DFT results

| Formula | Space group | System | Theory | Remark | Result |
|---|---|---|---|---|---|
| WSi$_3$C$_4$ | Amm2, #38 | -4.5% biaxial strain in the (001) plane | PBEsol | without LO-TO splitting | top zone-centre optical mode 865 1/cm |
| Ag$_2$SnPbBr$_6$ | Cm, #8 | - | PBEsol | - | mean Sn–neighbor distance (6 nearest neighbors) 2.980 angstrom; mean Pb–neighbor distance (6 nearest neighbors) 3.028 angstrom |
| CaH$_4$Se$_2$Br$_2$ | C2/m, #12 | - | MACE-MPA-0+D3(BJ) (machine-learned potential) | without LO-TO splitting | top zone-centre optical mode 2219 1/cm |
| PtNiGeSi | Pmm2, #25 | at 7.5 GPa | SOGGA | without LO-TO splitting | top zone-centre optical mode 415 1/cm |